Relaxed structures from a DFT study of Ta on Hf's site next to interstitial H in HfO2 (P21/c)

They can include metastable forms and reference structures, such as a clean host or a free molecule. Learned potentials proposed many of the starting structures, and made any amorphous part.

A periodic cell (HHf47O96Ta), relaxed in HSE06:
145
Lattice="-4.2489 10.3633 -5.2169 4.2489 10.3633 5.2169 11.0918 -5.1816 -5.2374" pbc="T T T"
Hf 7.688 5.331 -8.895
O 6.155 6.509 -7.955
O 6.663 3.859 -7.743
O 6.641 9.01 -7.726
O 8.473 0.858 -7.036
O 8.453 6.038 -7.029
O 3.361 6.055 -7.035
O 8.469 11.23 -7.031
Hf 5.086 10.137 -6.754
Hf 5.067 4.968 -6.749
Hf 7.309 2.375 -6.314
Hf 2.183 7.559 -6.313
Hf 7.288 7.552 -6.288
O 9.038 3.46 -6.074
O 9.041 -1.735 -6.046
O 3.896 3.47 -6.017
O -1.198 8.628 -6.036
O 3.909 8.635 -6.028
O 9.004 8.643 -6.014
O 10.848 1.257 -5.355
O 10.842 6.439 -5.353
O 10.935 -3.934 -5.338
O 5.739 1.254 -5.343
O 5.727 6.429 -5.333
O 0.614 6.451 -5.339
O 0.628 11.641 -5.339
O 5.748 11.6 -5.343
O 10.845 11.609 -5.345
O 6.22 3.921 -5.141
O 1.104 9.121 -5.115
O 6.214 9.095 -5.104
O 8.05 1.725 -4.44
O 2.93 6.898 -4.42
O 8.04 6.905 -4.414
O 2.958 12.057 -4.449
O 8.043 12.078 -4.43
Hf 9.754 -2.378 -4.151
Hf 9.769 2.812 -4.16
O -2.219 12.303 -4.237
Hf 4.642 13.174 -4.151
Hf 9.748 13.152 -4.158
Ta -0.286 13.346 -4.22
Hf 4.649 2.81 -4.139
Hf -0.46 7.992 -4.147
Hf 4.642 7.992 -4.129
Hf 9.76 7.99 -4.143
Hf 6.872 0.205 -3.717
Hf 11.985 0.229 -3.703
Hf 1.768 5.399 -3.697
Hf 6.866 5.386 -3.705
Hf 11.988 5.395 -3.713
Hf 1.748 10.609 -3.705
Hf 6.864 10.577 -3.698
Hf 11.981 10.578 -3.716
H -2.576 13.065 -3.732
Hf 6.865 15.754 -3.706
O -1.622 9.572 -3.475
O 8.596 -0.881 -3.444
O 3.462 4.293 -3.386
O 8.601 4.322 -3.449
O 3.464 9.488 -3.413
O 8.589 9.496 -3.415
O 3.464 14.661 -3.426
O 8.591 14.667 -3.419
O 5.304 1.324 -2.741
O 10.416 1.337 -2.741
O 0.196 6.518 -2.727
O 5.306 6.514 -2.724
O 10.43 6.519 -2.736
O 5.304 11.701 -2.729
O 10.421 11.708 -2.733
O 0.206 11.769 -2.742
O 5.302 16.877 -2.733
O 5.793 3.84 -2.551
O 5.785 -1.338 -2.508
O 0.679 3.846 -2.496
O 10.906 3.848 -2.521
O 0.652 9.04 -2.508
O 5.781 9.031 -2.499
O 10.903 9.033 -2.513
O 0.695 14.209 -2.494
O 5.786 14.214 -2.505
O 7.635 0.838 -1.849
O 2.499 6.038 -1.791
O 7.619 6.041 -1.818
O 12.74 6.053 -1.82
O 2.502 11.237 -1.815
O 7.614 11.243 -1.811
O 2.476 16.407 -1.816
O 2.486 0.871 -1.734
Hf 4.195 15.334 -1.552
Hf 4.227 -0.21 -1.518
Hf -0.9 4.976 -1.526
Hf 4.247 4.98 -1.497
Hf 9.334 4.959 -1.542
Hf 4.215 10.149 -1.531
Hf -0.891 10.178 -1.541
Hf 9.33 10.15 -1.533
Hf -0.913 15.321 -1.522
Hf 1.313 2.408 -1.128
Hf 6.459 2.352 -1.129
Hf 11.537 2.375 -1.101
Hf 1.325 7.561 -1.091
Hf 6.449 7.551 -1.09
Hf 11.549 7.554 -1.102
Hf 1.321 12.732 -1.094
Hf 6.427 12.744 -1.091
Hf 1.328 17.906 -1.096
O 8.227 3.405 -0.862
O 3.113 3.418 -0.766
O 13.267 3.457 -0.825
O 3.035 8.649 -0.804
O 8.158 8.65 -0.807
O 3.041 13.822 -0.81
O 9.987 6.434 -0.125
O 4.868 6.489 -0.13
O 4.866 11.628 -0.116
O 5.608 3.901 -0.012
O 0.261 3.919 0.11
O 10.484 3.925 0.103
O 0.244 9.113 0.106
O 5.35 9.127 0.113
O 10.469 9.097 0.097
O 0.233 14.287 0.107
O 5.347 14.298 0.107
O 0.225 19.458 0.117
O 2.064 6.903 0.803
O 7.162 6.908 0.799
O 12.308 6.885 0.778
O 2.066 12.083 0.801
O 7.17 12.087 0.814
O 2.055 17.288 0.818
Hf 3.787 7.987 1.081
Hf 8.876 7.979 1.078
Hf 3.78 13.173 1.066
Hf 5.923 5.363 1.488
Hf 6.004 10.576 1.525
O 2.618 9.499 1.81
O 7.722 9.509 1.811
O 2.62 14.688 1.798
O 2.53 4.234 1.856
O 4.395 6.515 2.501
O 4.446 11.71 2.499
O 4.923 9.028 2.724
Hf 3.355 10.14 3.694

A periodic cell (HHf47O96Ta, charge +1, net moment 1 μB), relaxed in HSE06:
145
Lattice="-4.2489 10.3633 -5.2169 4.2489 10.3633 5.2169 11.0918 -5.1816 -5.2374" pbc="T T T"
Hf 7.653 5.306 -8.883
O 6.145 6.507 -7.934
O 6.644 3.843 -7.726
O 6.708 9.028 -7.744
O 8.492 11.25 -7.061
O 8.465 0.856 -7.035
O 3.352 6.044 -7.026
O 8.411 6.021 -6.997
Hf 5.113 10.106 -6.751
Hf 5.057 4.965 -6.738
Hf 7.297 2.362 -6.303
Ta 7.3 7.538 -6.285
Hf 2.187 7.559 -6.307
O 9.022 3.449 -6.054
O 9.037 -1.734 -6.035
O 3.899 3.452 -6.016
O -1.209 8.635 -6.019
O 3.9 8.642 -6.017
O 8.943 8.666 -6.038
O 10.836 6.438 -5.355
O 10.911 -3.943 -5.331
O 5.733 1.248 -5.33
O 10.85 1.249 -5.348
O 0.616 6.449 -5.329
O 5.753 6.443 -5.348
O 0.611 11.637 -5.323
O 5.735 11.6 -5.341
O 10.843 11.604 -5.348
O 6.21 3.921 -5.117
O 1.097 9.116 -5.108
O 6.235 9.085 -5.118
O 8.049 1.711 -4.429
O 2.935 6.896 -4.422
O 8.042 6.888 -4.448
O 2.92 12.089 -4.418
O 8.039 12.063 -4.439
O -2.249 12.235 -4.242
Hf 9.735 13.143 -4.152
Hf 9.759 -2.387 -4.144
Hf 4.647 2.796 -4.132
Hf 9.764 2.803 -4.148
Hf -0.474 7.993 -4.134
Hf 4.65 7.984 -4.142
Hf 9.754 7.982 -4.148
Hf -0.305 13.219 -4.135
Hf 4.652 13.163 -4.138
Hf 6.879 0.205 -3.696
Hf 11.984 0.227 -3.716
Hf 1.757 5.405 -3.704
Hf 6.871 5.382 -3.703
Hf 11.983 5.392 -3.711
Hf 1.763 10.568 -3.689
Hf 6.864 10.567 -3.7
Hf 11.972 10.572 -3.713
H -2.622 12.964 -3.713
Hf 6.866 15.753 -3.705
O 8.602 -0.893 -3.417
O 3.469 4.305 -3.411
O 8.591 4.305 -3.427
O 3.473 9.487 -3.413
O 8.584 9.481 -3.417
O -1.643 9.56 -3.444
O 3.488 14.681 -3.42
O 8.588 14.664 -3.414
O 5.312 1.322 -2.719
O 10.421 1.329 -2.74
O 0.186 6.517 -2.723
O 5.302 6.506 -2.734
O 10.417 6.516 -2.739
O 0.191 11.718 -2.72
O 5.299 11.691 -2.726
O 10.412 11.697 -2.731
O 5.305 16.878 -2.729
O 5.786 -1.336 -2.502
O 0.668 3.849 -2.505
O 5.785 3.837 -2.506
O 10.898 3.846 -2.514
O 0.646 9.034 -2.499
O 5.781 9.024 -2.503
O 10.898 9.025 -2.516
O 0.695 14.225 -2.51
O 5.788 14.202 -2.502
O 7.636 0.854 -1.817
O 2.495 6.048 -1.811
O 7.618 6.054 -1.821
O 12.733 6.053 -1.826
O 2.494 11.225 -1.804
O 7.613 11.234 -1.816
O 2.507 16.421 -1.803
O 2.479 0.866 -1.733
Hf 4.215 -0.217 -1.519
Hf -0.909 4.973 -1.526
Hf 4.217 4.971 -1.539
Hf 9.334 4.966 -1.536
Hf 4.218 10.146 -1.522
Hf 9.329 10.145 -1.533
Hf -0.911 10.156 -1.513
Hf -0.909 15.328 -1.529
Hf 4.227 15.33 -1.528
Hf 1.307 2.417 -1.136
Hf 6.47 2.358 -1.111
Hf 11.539 2.37 -1.105
Hf 1.323 7.559 -1.089
Hf 6.442 7.559 -1.096
Hf 11.553 7.554 -1.101
Hf 1.328 12.733 -1.081
Hf 6.434 12.732 -1.086
Hf 1.32 17.914 -1.08
O 3.062 3.443 -0.785
O 8.168 3.451 -0.819
O 13.258 3.46 -0.817
O 3.041 8.642 -0.806
O 8.157 8.649 -0.802
O 3.038 13.826 -0.81
O 4.878 6.444 -0.119
O 9.989 6.437 -0.123
O 4.866 11.619 -0.111
O 0.258 3.909 0.111
O 10.467 3.917 0.102
O 5.4 3.951 0.098
O 0.233 9.108 0.111
O 5.354 9.113 0.116
O 10.478 9.101 0.103
O 0.205 14.278 0.097
O 5.347 14.293 0.107
O 0.217 19.443 0.125
O 2.076 6.897 0.791
O 7.19 6.92 0.797
O 12.306 6.883 0.783
O 2.058 12.085 0.799
O 7.169 12.081 0.821
O 2.05 17.28 0.822
Hf 3.786 7.986 1.081
Hf 8.908 7.996 1.081
Hf 3.777 13.17 1.071
Hf 6.037 5.43 1.524
Hf 6 10.571 1.534
O 2.611 4.269 1.804
O 2.612 9.493 1.809
O 7.722 9.502 1.818
O 2.606 14.678 1.8
O 4.439 6.512 2.496
O 4.439 11.709 2.497
O 4.916 9.03 2.731
Hf 3.347 10.141 3.699

A periodic cell (HHf47O96Ta), relaxed in HSE06:
145
Lattice="-4.2489 10.3633 -5.2169 4.2489 10.3633 5.2169 11.0918 -5.1816 -5.2374" pbc="T T T"
Hf 7.753 5.453 -8.88
H 8.1 7.619 -7.987
O 6.107 6.509 -7.922
O 6.636 3.837 -7.728
O 6.577 9.055 -7.677
O 8.469 0.849 -7.04
O 3.348 6.046 -7.03
O 8.481 11.222 -7.035
Hf 5.081 4.967 -6.753
O 8.358 5.855 -6.833
Hf 5.062 10.156 -6.736
Ta 7.369 7.554 -6.42
Hf 7.307 2.372 -6.325
Hf 2.182 7.555 -6.308
O 8.98 8.621 -6.079
O 9.026 -1.722 -6.028
O 9.068 3.376 -6.049
O 3.9 3.458 -6.033
O -1.216 8.667 -6.001
O 3.891 8.655 -6.024
O 5.736 1.255 -5.353
O 5.773 6.467 -5.395
O 10.857 11.63 -5.358
O 10.865 -3.9 -5.322
O 10.859 1.239 -5.341
O 0.617 6.443 -5.331
O 10.844 6.438 -5.35
O 0.647 11.622 -5.345
O 5.738 11.618 -5.337
O 6.213 3.93 -5.123
O 1.097 9.107 -5.102
O 6.252 9.085 -5.146
O 8.043 6.934 -4.494
O -2.059 11.958 -4.528
O 8.033 1.728 -4.42
O 2.946 6.89 -4.433
O 2.938 12.084 -4.426
O 8.053 12.086 -4.432
Hf 4.67 7.986 -4.166
Hf -0.453 13.166 -4.152
Hf 9.757 -2.368 -4.132
Hf 4.648 2.807 -4.15
Hf 9.763 2.79 -4.142
Hf -0.471 8.001 -4.12
Hf 9.763 7.979 -4.148
Hf 4.65 13.172 -4.141
Hf 9.774 13.184 -4.144
Hf 6.862 0.218 -3.709
Hf 11.987 0.212 -3.708
Hf 1.756 5.401 -3.703
Hf 6.889 5.413 -3.748
Hf 11.992 5.395 -3.705
Hf 1.76 10.579 -3.702
Hf 6.878 10.574 -3.72
Hf 11.982 10.576 -3.715
Hf 6.868 15.761 -3.704
O 8.604 4.325 -3.452
O 8.577 -0.859 -3.428
O 3.467 4.302 -3.421
O -1.649 9.495 -3.368
O 3.48 9.488 -3.425
O 8.599 9.493 -3.443
O 3.47 14.673 -3.415
O 8.582 14.676 -3.428
O 5.314 6.511 -2.761
O 5.294 1.338 -2.74
O 10.424 1.338 -2.73
O 0.188 6.514 -2.72
O 10.421 6.521 -2.742
O 0.173 11.691 -2.716
O 5.306 11.695 -2.736
O 10.422 11.693 -2.746
O 5.296 16.882 -2.733
O 5.777 -1.331 -2.503
O 0.668 3.847 -2.496
O 5.792 3.854 -2.518
O 10.901 3.851 -2.506
O 0.676 9.023 -2.491
O 5.789 9.027 -2.521
O 10.9 9.025 -2.516
O 0.68 14.208 -2.501
O 5.776 14.212 -2.506
O 2.518 0.891 -1.864
O 7.632 6.075 -1.862
O 7.601 0.884 -1.826
O 2.508 6.061 -1.821
O 12.732 6.054 -1.818
O 2.501 11.237 -1.817
O 7.616 11.231 -1.833
O 2.501 16.435 -1.818
Hf 4.215 -0.209 -1.533
Hf -0.895 4.96 -1.519
Hf 4.225 4.967 -1.544
Hf 9.334 4.968 -1.545
Hf -0.894 10.117 -1.488
Hf 4.219 10.144 -1.541
Hf 9.333 10.149 -1.545
Hf -0.883 15.345 -1.544
Hf 4.213 15.332 -1.529
Hf 1.339 2.364 -1.093
Hf 6.439 2.384 -1.105
Hf 11.559 2.378 -1.095
Hf 1.327 7.549 -1.087
Hf 6.443 7.555 -1.111
Hf 11.555 7.559 -1.097
Hf 1.321 12.732 -1.093
Hf 6.438 12.734 -1.103
Hf 1.329 17.934 -1.079
O 3.041 3.478 -0.808
O 8.157 3.474 -0.817
O 13.283 3.461 -0.823
O 3.037 8.648 -0.803
O 8.154 8.648 -0.821
O 3.03 13.835 -0.802
O 4.875 6.44 -0.133
O 9.987 6.435 -0.132
O 4.865 11.619 -0.124
O 0.251 3.912 0.141
O 5.356 3.927 0.1
O 10.468 3.922 0.1
O 0.244 9.105 0.123
O 5.353 9.102 0.096
O 10.462 9.105 0.096
O 0.198 14.29 0.097
O 5.347 14.288 0.105
O 0.247 19.509 0.138
O 2.067 6.901 0.806
O 7.19 6.886 0.769
O 12.291 6.906 0.792
O 2.063 12.084 0.798
O 7.186 12.071 0.771
O 2.067 17.268 0.808
Hf 3.785 7.993 1.079
Hf 8.897 7.987 1.07
Hf 3.784 13.17 1.081
Hf 6.009 5.399 1.511
Hf 6.008 10.579 1.505
O 2.63 4.322 1.787
O 2.617 9.495 1.814
O 7.714 9.473 1.8
O 2.604 14.668 1.806
O 4.435 6.512 2.489
O 4.438 11.695 2.497
O 4.92 9.029 2.723
Hf 3.365 10.158 3.71

A periodic cell (HHf47O96Ta, charge -1, net moment 1 μB), relaxed in HSE06:
145
Lattice="-4.2489 10.3633 -5.2169 4.2489 10.3633 5.2169 11.0918 -5.1816 -5.2374" pbc="T T T"
Hf 7.738 5.384 -8.915
O 6.174 6.511 -7.955
O 6.652 3.849 -7.73
O 6.665 9.028 -7.721
O 8.499 11.246 -7.052
O 8.479 0.868 -7.041
O 3.359 6.045 -7.025
O 8.48 6.049 -7.037
Hf 5.087 10.153 -6.752
Hf 5.074 4.946 -6.729
Hf 7.291 2.38 -6.303
Hf 2.194 7.567 -6.325
Hf 7.308 7.559 -6.314
O 9.014 -1.727 -6.039
O 3.916 3.442 -6.02
O 9.027 3.453 -6.041
O -1.212 8.649 -6.026
O 3.919 8.641 -6.044
O 9.016 8.663 -6.014
O 10.868 1.25 -5.363
O 0.617 6.443 -5.354
O 10.886 -3.924 -5.34
O 5.746 1.246 -5.335
O 5.738 6.444 -5.35
O 10.856 6.439 -5.348
O 0.591 11.62 -5.338
O 5.75 11.623 -5.349
O 10.856 11.622 -5.346
O 6.225 3.921 -5.125
O 1.096 9.122 -5.125
O 6.217 9.111 -5.108
O 2.932 12.082 -4.459
O 8.071 1.713 -4.436
O 8.065 6.923 -4.441
O 2.891 6.977 -4.424
O -2.104 12.033 -4.411
O 8.056 12.077 -4.431
Hf 9.779 2.81 -4.158
Hf 4.641 13.165 -4.162
Hf 9.76 -2.386 -4.137
Hf -0.459 7.994 -4.141
Hf 4.644 7.995 -4.135
Hf 9.768 7.993 -4.143
Ta -0.51 13.189 -4.133
Hf 9.766 13.17 -4.145
Hf 4.638 2.812 -4.028
Hf 6.899 0.204 -3.725
Hf 11.998 0.206 -3.724
Hf 1.754 5.431 -3.729
Hf 6.881 5.405 -3.725
Hf 11.996 5.392 -3.716
Hf 1.738 10.612 -3.717
Hf 6.872 10.579 -3.7
Hf 11.988 10.583 -3.707
Hf 6.867 15.75 -3.706
O 3.543 4.487 -3.573
O 8.645 4.344 -3.458
O 8.604 -0.889 -3.417
O -1.648 9.469 -3.4
O 3.473 9.516 -3.428
O 8.592 9.497 -3.414
O 3.47 14.667 -3.43
O 8.586 14.663 -3.412
O 5.386 1.249 -2.752
O 10.439 1.329 -2.751
O 0.175 6.519 -2.736
O 5.324 6.534 -2.743
O 10.444 6.519 -2.74
O 0.158 11.681 -2.72
O 5.307 11.702 -2.738
O 10.42 11.701 -2.734
O 5.301 16.867 -2.743
O 5.784 -1.355 -2.518
O 0.684 3.846 -2.502
O 10.919 3.842 -2.511
O 5.993 3.924 -2.541
O 0.677 9.027 -2.509
O 5.78 9.039 -2.501
O 10.901 9.032 -2.51
O 0.689 14.21 -2.524
O 5.782 14.207 -2.507
H 4.129 2.901 -2.099
O 2.505 6.058 -1.857
O 2.5 0.891 -1.801
O 7.642 0.883 -1.824
O 7.659 6.092 -1.841
O 12.747 6.051 -1.83
O 7.611 11.231 -1.806
O 2.5 11.254 -1.831
O 2.498 16.415 -1.831
Hf 4.181 4.829 -1.605
Hf 4.223 -0.212 -1.537
Hf -0.898 4.96 -1.523
Hf 9.329 4.961 -1.548
Hf -0.886 10.144 -1.523
Hf 9.33 10.146 -1.524
Hf 4.217 10.155 -1.542
Hf -0.886 15.318 -1.513
Hf 4.213 15.326 -1.545
Hf 1.326 2.39 -1.068
Hf 6.396 2.383 -1.126
Hf 11.564 2.372 -1.106
Hf 1.342 7.54 -1.111
Hf 6.424 7.53 -1.107
Hf 11.553 7.548 -1.105
Hf 1.317 12.737 -1.1
Hf 6.456 12.749 -1.085
Hf 1.331 17.913 -1.093
O 8.15 3.47 -0.821
O 13.274 3.469 -0.812
O 3.047 8.646 -0.816
O 8.147 8.651 -0.806
O 3.036 13.829 -0.808
O 2.807 3.688 -0.575
O 4.884 6.389 -0.139
O 9.989 6.431 -0.13
O 4.878 11.618 -0.121
O 0.192 3.917 0.134
O 5.295 3.87 0.104
O 10.47 3.919 0.098
O 0.254 9.106 0.106
O 5.35 9.101 0.107
O 10.471 9.089 0.095
O 0.25 14.288 0.11
O 5.346 14.294 0.1
O 0.242 19.469 0.116
O 2.085 6.882 0.779
O 7.182 6.888 0.784
O 12.3 6.882 0.781
O 2.079 12.071 0.786
O 7.166 12.108 0.832
O 2.078 17.254 0.791
Hf 3.797 7.971 1.063
Hf 8.891 7.983 1.066
Hf 3.79 13.169 1.076
Hf 5.991 5.383 1.492
Hf 6.001 10.581 1.52
O 2.62 9.473 1.806
O 7.716 9.493 1.8
O 2.61 14.664 1.809
O 2.616 4.289 1.867
O 4.442 6.511 2.484
O 4.432 11.695 2.49
O 4.928 9.025 2.719
Hf 3.366 10.143 3.69

A periodic cell (HHf47O96Ta, charge -2, net moment 2 μB), relaxed in HSE06:
145
Lattice="-4.2489 10.3633 -5.2169 4.2489 10.3633 5.2169 11.0918 -5.1816 -5.2374" pbc="T T T"
Hf 7.773 5.499 -8.835
H 8.022 7.528 -8.064
O 6.034 6.484 -7.924
O 6.633 3.826 -7.726
O 6.593 9.109 -7.732
O 8.467 0.834 -7.031
O 3.325 6.025 -7.011
O 8.485 11.241 -7.048
O 8.371 5.793 -6.845
Hf 5.088 4.97 -6.744
Hf 5.077 10.14 -6.74
Ta 7.312 7.546 -6.419
Hf 7.308 2.368 -6.324
Hf 2.181 7.555 -6.306
O 9.091 3.341 -6.062
O 9.029 8.648 -6.067
O 9.028 -1.726 -6.027
O 3.91 3.445 -6.036
O 3.889 8.645 -6.027
O -1.21 8.654 -6.013
O 5.733 1.251 -5.351
O 10.85 6.433 -5.35
O 10.854 11.628 -5.351
O 10.869 -3.886 -5.316
O 10.856 1.231 -5.337
O 0.614 6.441 -5.333
O 5.707 6.43 -5.33
O 0.658 11.619 -5.349
O 5.738 11.629 -5.344
O 6.233 3.917 -5.124
O 1.098 9.109 -5.104
O 6.236 9.113 -5.135
O -2.023 11.939 -4.563
O 8.012 6.952 -4.48
O 8.032 1.729 -4.412
O 2.925 6.915 -4.414
O 2.937 12.095 -4.419
O 8.054 12.09 -4.433
Hf 4.655 2.807 -4.153
Hf 4.678 7.984 -4.165
Hf 9.749 7.99 -4.178
Hf -0.45 13.167 -4.154
Hf 9.768 -2.37 -4.127
Hf 9.768 2.792 -4.144
Hf -0.469 8.001 -4.119
Hf 4.654 13.177 -4.144
Hf 9.781 13.195 -4.14
Hf 6.861 0.219 -3.708
Hf 11.979 0.211 -3.709
Hf 1.758 5.403 -3.702
Hf 6.881 5.418 -3.748
Hf 11.991 5.402 -3.706
Hf 1.761 10.579 -3.697
Hf 6.876 10.58 -3.721
Hf 11.981 10.573 -3.712
Hf 6.868 15.764 -3.701
O 8.611 4.335 -3.464
O 8.559 -0.874 -3.425
O 3.479 4.317 -3.431
O -1.632 9.5 -3.386
O 3.489 9.504 -3.431
O 8.601 9.504 -3.438
O 3.475 14.687 -3.425
O 8.569 14.669 -3.424
O 5.29 1.337 -2.736
O 10.412 1.351 -2.727
O 0.189 6.514 -2.721
O 5.311 6.516 -2.738
O 10.419 6.522 -2.749
O 0.177 11.696 -2.718
O 5.306 11.702 -2.74
O 10.423 11.695 -2.745
O 5.285 16.884 -2.732
O 5.77 -1.332 -2.498
O 0.683 3.846 -2.505
O 5.795 3.852 -2.517
O 10.907 3.859 -2.505
O 0.694 9.019 -2.497
O 5.804 9.027 -2.522
O 10.913 9.026 -2.523
O 0.683 14.21 -2.502
O 5.775 14.208 -2.507
O 2.518 0.885 -1.873
O 7.626 6.065 -1.851
O 7.602 0.873 -1.818
O 2.504 6.051 -1.812
O 12.732 6.057 -1.813
O 2.499 11.229 -1.809
O 7.612 11.225 -1.821
O 2.493 16.424 -1.805
Hf 9.336 4.975 -1.55
Hf 4.213 -0.209 -1.531
Hf -0.89 4.953 -1.52
Hf 4.229 4.969 -1.541
Hf -0.898 10.114 -1.493
Hf 4.227 10.139 -1.544
Hf 9.338 10.143 -1.547
Hf -0.895 15.326 -1.531
Hf 4.215 15.334 -1.532
Hf 1.341 2.362 -1.096
Hf 6.445 2.38 -1.107
Hf 11.561 2.38 -1.1
Hf 1.327 7.55 -1.081
Hf 6.436 7.554 -1.104
Hf 11.549 7.562 -1.099
Hf 1.32 12.734 -1.092
Hf 6.44 12.734 -1.102
Hf 1.319 17.935 -1.075
O 3.049 3.472 -0.82
O 8.163 3.468 -0.826
O 13.282 3.47 -0.82
O 3.045 8.641 -0.811
O 8.156 8.639 -0.824
O 3.045 13.821 -0.814
O 4.864 6.435 -0.122
O 9.977 6.438 -0.133
O 4.864 11.617 -0.125
O 0.261 3.911 0.122
O 5.36 3.927 0.101
O 10.47 3.93 0.099
O 0.252 9.105 0.128
O 5.356 9.103 0.1
O 10.465 9.107 0.098
O 0.242 14.289 0.105
O 5.355 14.293 0.101
O 0.246 19.515 0.14
O 2.065 6.915 0.808
O 7.179 6.9 0.783
O 12.281 6.912 0.796
O 2.069 12.089 0.801
O 7.181 12.084 0.78
O 2.064 17.275 0.815
Hf 3.785 7.995 1.084
Hf 8.897 7.988 1.067
Hf 3.793 13.171 1.078
Hf 5.999 5.405 1.518
Hf 6.005 10.582 1.501
O 2.631 4.322 1.776
O 2.622 9.505 1.816
O 7.718 9.484 1.79
O 2.619 14.676 1.799
O 4.436 6.526 2.493
O 4.435 11.697 2.5
O 4.92 9.039 2.732
Hf 3.369 10.163 3.721
